Simulation summary

* Na<sub>6</sub>CoSe<sub>4</sub> (No. 186): r2SCAN meta-GGA separation of the two highest valence bands in the VBM spin channel 0.00 eV
* BaRuSnP (No. 129): r2SCAN+rVV10 average QTAIM charge of Ba 1.26 e, average QTAIM charge of Ru -0.14 e, average QTAIM charge of Sn -0.46 e, average QTAIM charge of P -0.66 e
* CaRh<sub>2</sub>GaSi (No. 129): r2SCAN meta-GGA interband part of Im ε(ω) at a photon energy of 3 eV 10, interband part of Im ε(ω) at a photon energy of 5 eV 4.6
* Au5Zn3In (P63/mcm): r2SCAN meta-GGA Re ε<sub>r</sub> at 633 nm wavelength -19, ε<sub>2</sub> at 633 nm 16
* Mg<sub>5</sub>Ag<sub>4</sub>Al<sub>4</sub> (No. 87): r2SCAN meta-GGA interband part of Im ε(ω) at a photon energy of 3 eV 8.1, interband part of Im ε(ω) at a photon energy of 5 eV 1.5
* Hf<sub>2</sub>NbIr (No. 123): r2SCAN meta-GGA magnetic moment 0.00 Bohr magnetons per atom
* PtSeS (No. 166): r2SCAN+rVV10 average electron effective mass 0.33 m_e
* Pd<sub>5</sub>Pt<sub>4</sub>Au (No. 123): r2SCAN meta-GGA volume 15.3 Å³ per atom
* Hf<sub>3</sub>PdPt<sub>2</sub>Zn<sub>2</sub>Al (No. 38): r2SCAN meta-GGA small-sphere absorption in water over the 400–700 nm range 14 μm²/μm³, small-sphere absorption in water over the 700–1350 nm range 5.8 μm²/μm³
* Ba<sub>2</sub>CoO<sub>4</sub> (No. 14): r2SCAN+U main component V<sub>zz</sub> of the EFG tensor at Co 2.65 ×10²¹ V/m², Co-site field-gradient asymmetry parameter 0.55, magnitude of the Co quadrupole coupling constant 26.9 MHz, highest NQR transition frequency for Co 5.59 MHz
* La<sub>3</sub>Ti<sub>2</sub>O<sub>4</sub>N<sub>3</sub> (No. 71): r2SCAN meta-GGA average Bader volume per La atom 18.3 Å^3, average Bader volume per Ti atom 6.9 Å^3, average Bader volume per O atom 13.0 Å^3, average Bader volume per N atom 12.9 Å^3
* Ba<sub>3</sub>Ge<sub>2</sub>Bi<sub>2</sub> (No. 71): r2SCAN+rVV10 R(450 nm) 39 %, R(550 nm) 34 %, R(633 nm) 35 %, R(650 nm) 36 %